Calculated properties

crystal  case  functional  R(Si-Si) in the transition-state geometry, new bond [Å]  TS distance between the Cl and Si atoms that become bonded [Å]  d(Si–Cl) at the TS (bond cleaved) [Å]  lower bound on ν‡ (imaginary mode, absolute value) [1/cm]
otherwise H-covered Si(001)-(2×1) with SB steps (rebonded)  reaction SiH3Cl(g) → SiH3* + Cl* (dissociative adsorption) at two neighbouring rebonded atoms at a step's foot (bare Si and bare Si), in-plane supercell area 4.73 nm²  r²SCAN+rVV10  3.04  2.36  2.23  147